formula & symmetry & system & functional & remark & result \\
\hline
Fe$_{2}$NiPdTe$_{8}$ & C2/m & lattice fixed to that of Fe$_{2}$PdPtTe$_{8}$ & PBEsol & - & net moment 0.13 μB/atom \\
Co$_{3}$Cu & P$\bar{6}$m2 & - & rSCAN & - & density of states within about 0.2 eV of the Fermi level 0.880 states/eV per atom; mean Fermi velocity 3.046 10⁵ m/s; spin polarisation near the Fermi level -69.68 %; largest spin moment on one atom 1.794 μB \\
GeSn$_{8}$C & R3m & P = 0.5 GPa & BEEF-vdW & - & density of states within about 0.2 eV of the Fermi level 0.220 states/eV per atom \\
IrNbO₆Sr₂ & Fm-3m & - & r2SCAN & - & energy of formation -2.64 eV/atom \\
Mo$_{4}$Rh$_{8}$Co$_{3}$Ir & Cm & - & HSE06 & doubtful & volume 13.6 Å³/atom \\
RbNa$_{2}$AgO$_{2}$ & I4/mmm & - & r2SCAN & doubtful & hole mass (harmonic mean over directions) 1.937 m_e \\
Ag$_{2}$ZnSiTe$_{4}$ & I$\bar{4}$ & lattice fixed to that of Na$_{2}$ZnSiTe$_{4}$ & PET-OMat-S+D3(BJ) (machine-learned potential) & - & bulk modulus 22 GPa \\
WRu$_{6}$Si$_{5}$ & Cmmm & - & r2SCAN & - & volume 12.9 Å³/atom \\
In2BiTe & P4/mmm & on the lattice of In2BiSe & GAM & - & density of states within about 0.2 eV of the Fermi level 0.438 states/eV per atom; mean Fermi velocity 8.495 10⁵ m/s \\
CaSe2 & C2/c & - & HSE06 & - & density 4.204 g/cm³; mean distance to the nearest neighbour 2.611 Å; lattice constant a 9.445 Å; lattice constant b 4.545 Å; lattice constant c 8.465 Å; β of the conventional cell 120.6 ° \\
MgLaLuO$_{4}$ & Aem2 & P = 4 GPa & SevenNet-l3i5+D3(BJ) (machine-learned potential) & - & volume 12.4 Å³/atom \\
Hf3Ti3Ir2 & R32 & - & MACE-MPA-0 (machine-learned potential) & doubtful: it relaxed to a cell whose proportions differ from the given one's by over 8%; without LO-TO splitting & top optical phonon 227 cm-1 \\
CrFe$_{2}$Ni$_{9}$ & P4/mmm & - & PBEsol & - & shear modulus (Hill average) 113.3 GPa; Young's modulus (Hill average) 291.5 GPa; elastic constant C11 322.8 GPa; elastic constant C12 179.4 GPa; elastic constant C13 179.0 GPa; elastic constant C33 324.4 GPa \\
Fe4PdPtB4 & P4/m & no spin & HSE06 & - & density of states within about 0.4 eV of the Fermi level 0.424 states/eV per atom \\
Mg2SnCdSe4 & C2/m & +1.5% biaxial strain in the (010) plane & evGW0@r²SCAN & - & calculated smallest direct gap 2.354 eV \\
Au$_{2}$NiSn & P4/mmm & - & LDA & - & energy of formation 0.07 eV/atom \\